| Formula | Space group | System | lab value | Theory | Remark | E_vac − E_CBM [eV] |
|---|---|---|---|---|---|---|
| Sb2SeTe2 | - | isolated sheet | - | rSCAN | doubtful | 4.68 |
| GeS8SiSn2 | - | isolated sheet | - | PBEsol+D3(BJ) | - | 5.58 |
| titanium trisulphide | P21/m, monoclinic | isolated sheet, 1-layer-thick film | - | LDA | - | 5.41 |
| lead(IV) fluoride | I4/mmm, tetragonal | isolated sheet, 3-layer stack | - | HSE06@PBE | - | 8.14 |
| CdMgSe2 (110) surface | I-42d, tetragonal | 17.0 Å slab | - | PBE | - | 4.20 |
| zinc monoselenide | - | thin (110)-oriented layer, thickness ~10 Å, S replacing the outermost Se atoms | - | HSE06@PBE | - | 3.60 |
| Bi2SbScSe2Te4 | - | neutral tellurium vacancy (V_Te) (next to 1 Sb and 2 Sc) in a sheet, 20 atoms per supercell | - | r²SCAN | - | 4.53 |
| InN3ScY (110) surface | I4mm, tetragonal | 9.5 Å slab | - | HSE06 | - | 2.67 |
| β-trisilicon tetranitride (0001) surface | P63/m, hexagonal | 5.9 Å slab | Si3N4 (amorphous): electron affinity = 2.1 eV | vdW-DF | - | 3.91 |
| In3P2Sb | I-4m2 | (100) surface, 8.6 Å film | - | PBEsol | - | 4.02 |
| BiSSbTe2 | - | isolated sheet | - | HSE06@PBE | doubtful | 3.73 |
| Mg5SSe3Te (100) surface | Imm2, orthorhombic | 8.6 Å slab | - | TPSS | - | 3.26 |
| Al4As5Ga (100) surface | I-4, tetragonal | 18.0 Å slab | - | PBE+D3 | - | 4.29 |
| AlAs2Ga (100) surface | Pmn21, orthorhombic | 8.1 Å slab | - | PBE | - | 3.80 |
| zincblende GeSi (110) surface | - | slab thickness 5.9 Å, H-passivated | - | PW91 | - | 3.23 |
| pyrite-type zinc diselenide (110) surface | - | 4.5 Å slab | - | HSE06@PBE | - | 3.98 |
| Sn2S3Se | Pm | sheet, 2 layers | - | PBE+D3 | doubtful | 5.46 |
| 4H-zinc(II) sulfide (10-10) surface | P63mc, hexagonal | 10.0 Å slab | ZnS (zincblende, F-43m): electron affinity = 3.9 eV | HSEsol | - | 3.60 |
| rock-salt PbSe | Fm-3m | (001) surface, 6.1 Å film | PbSe (Fm-3m): electron affinity = 4.2 eV | HSE06@PBE | - | 3.01 |
| Cd3Hg2Se5 | I-4m2 | (100) surface, 8.7 Å film | - | PBEsol | - | 4.59 |
| ilmenite-type zinc metatitanate (0001) surface | - | 9.2 Å slab | - | PW91 | - | 3.39 |
| Mg2OS (110) surface | P4/mmm, tetragonal | 19.4 Å slab | - | PBE | - | 2.50 |
| As3Mg2Sn2 (11-20) surface | R3m, rhombohedral | 8.1 Å slab | - | LDA | - | 4.32 |
| ClLi4N (11-20) surface | R-3m, rhombohedral | 3.6 Å slab | - | LDA | - | 2.16 |